{"formula": "splitting of adsorbed SiF₃I into adsorbed SiF₃ and one iodine adatom on the silicon-terminated (210) face of HfSi (axis lengths b < c < a)", "xc": "rev-vdW-DF2", "remark": "not checked against measurements", "reaction energy E_rxn, non-interacting separate adsorbates [eV]": -1.46}
{"formula": "bare InP(110)", "case": "reaction Zn(C2H5)2(g) → ZnC2H5* + C2H5* (dissociative adsorption; ZnC2H5 goes to the P atom and C2H5 to the In atom) at two bonded surface atoms (bare In and bare P), 1.47 nm² supercell", "xc": "RPBE//r2SCAN+rVV10", "remark": "r2SCAN+rVV10 missed its lab check on barriers; a lower path may exist", "energy barrier relative to the adsorbed reactants [eV]": 0.04, "energy of the transition state with respect to the infinitely separated reactants [eV]": 0.36, "backward energy barrier [eV]": 0.75, "overall activation energy (maximum energy increase from any state to any later state) [eV]": 0.36}